Calculated properties

With DFT (r2SCAN), we obtain for the L21 Ir2MnGa (111) surface a work function of 4.85 eV. With RPBE, we obtain for Sr3Cu8Sn4 (P63mc) (remark: −0.96 eV and −1.35 eV on other faces) an adsorption energy of O by RPBE of -1.57 eV. Calculations on the Ag2PtF6 (0001) surface (R-3) with r²SCAN+D4 yield an ionization energy of 7.59 eV. With DFT (r2SCAN), we obtain for Li3Cu13 (Amm2) a density of 7.60 g/cm³, an energy above competing phases of 17 meV/atom, a cohesive energy of 3.46 eV/atom and a states at Fermi level of 0.30 per eV per atom. Calculations on Sc2GeO2 (I4/mmm) with DFT (r2SCAN) yield a shear modulus of 26 GPa and a Young's modulus of 71 GPa. With DFT (r2SCAN), we obtain for the ZrTaRu2 (110) surface (P4/mmm) a surface energy of 2.06 J/m2. With r²SCAN+rVV10, we obtain for the Bi2SeS2 (0001) surface (R-3m) a semilocal electron affinity of 5.27 eV and a semilocal ionisation energy of 6.33 eV. Calculations on Sc8C3N (R-3m) with r²SCAN+rVV10 yield an energy of formation of -0.82 eV/atom. With DFT (r2SCAN), we obtain for the NiCu2Zn (111) surface (P4/mmm) (ISPIN = 1) a surface energy of 1.65 J/m2. With r²SCAN+rVV10, we obtain for SrLa2Te4 (I-42d) an energy of formation of -1.93 eV/atom. With hybrid DFT (HSE06), we obtain for LiBa16Cu31O32 (C2/m) a volume of 16.7 Å³/atom. Calculations on SrCuTe2 (P4/nmm) with DFT (r2SCAN) yield a net moment of 0.00 μB/atom. With DFT (PBEsol), we obtain for the Ca3TlN (110) surface (Pm-3m) a work function of 2.54 eV. With DFT (r2SCAN), we obtain for Y2Ag3 (I4/mmm) an elongation of the equilibrium shape of 1, a flatness of the equilibrium shape of 1, a share of the equilibrium shape on its main form of face of 23 %, a mean surface energy of the equilibrium shape of 1.12 J/m², a formation energy of a 5 nm particle of -0.104 eV per atom and a sphericity of the equilibrium shape of 0.96. Calculations on La2TaNbO8 (I-4m2) (no spin) with hybrid DFT (HSE06) yield a theoretical band gap of 6.00 eV. With the study of a defect (r²SCAN+rVV10, against HSE06's band edges), we obtain for a H_{i} center in Cd2Sn2SbAs3 (C2) a defect's formation energy in mid-gap, under the growth that favours it of 1.13 eV. With hybrid DFT (HSE06), we obtain for Ba3Er2O5Br2 (I4/mmm) (remark: 4f levels left out) a theoretical band gap of 5.22 eV. Calculations on Cs2Te2 (Pbam) with DFT (r2SCAN) yield a shear modulus of 8 GPa and a Young's modulus of 20 GPa. With HSE06+D3, we obtain for Ga(CH2N2)(CH4N2)(CH5PO3N2)2(PO3)(OH)2·H2O (P1) a net moment of 0.00 μB/atom. Calculations on C4S6 (P21/c) with r²SCAN+rVV10 yield an energy of formation of 0.32 eV/atom. Calculations on the CrFe4 (110) surface (Fmmm) with DFT (r2SCAN) yield a work function of 4.06 eV. With DFT (r2SCAN), we obtain for the (13-1) surface of BaBiO2(NO3) (Cm) a surface energy of 0.40 J/m2. Calculations on KTP-type KSnO(AsO4) with DFT (r2SCAN) yield a density of 4.18 g/cm³, an energy above competing phases of -14 meV/atom and a cohesive energy of 4.43 eV/atom. Calculations on Cd16MnSi15N32 (P1) with DFT (r2SCAN) yield a bulk modulus of 187 GPa. Calculations on ScRe2O6 (P21/c) with DFT (r2SCAN) yield an energy of formation of -2.28 eV/atom. With r²SCAN+rVV10, we obtain for the CaO (100) surface an ionization energy of 4.28 eV. Calculations on the BeCdGe2As4 (121) surface (I-4) with r²SCAN+rVV10 yield a surface energy of 0.81 J/m2. With the study of adsorption in HSE06 (starting from r²SCAN+rVV10's structures), we obtain for the In4As3P (100) surface (P-43m) an adsorption energy of O by HSE06 of 0.59 eV, an adsorption energy of S by HSE06 of -0.74 eV and an adsorption energy of O less that of S by HSE06 of 1.33 eV. With r²SCAN+rVV10, we obtain for the (310) surface of Zn3BeSe4 (P-43m) a surface energy of 0.78 J/m2. With DFT (r2SCAN), we obtain for the HfZrNiP (100) surface (P21/m) (ISPIN = 1) a surface energy of 2.09 J/m2. With r²SCANh, we obtain for Ag16Zn8TiSi7O32 (P1) an energy of formation of -1.64 eV/atom. With r²SCAN+rVV10, we obtain for CrB-type SrGe a density of 4.69 g/cm³, an energy above competing phases of -48 meV/atom, a cohesive energy of 3.74 eV/atom and a states at Fermi level of 0.27 per eV per atom.